Simulation summary

Calculations on P42/nmc-phase HfO2 whose cation sites are 6.25% La and whose O sites are 1.56% vacant, the vacancies compensating the dopant (Hf30La2O63 SQS supercell, one configuration, matched to the polar phase's (111) plane at +1% biaxial strain, own lowest-energy orientation) with r2SCAN (remark: not checked against measurements; the tetragonal cell is distorted, and is tetragonal only on average) yield an ε∞ (mean) of 4.67.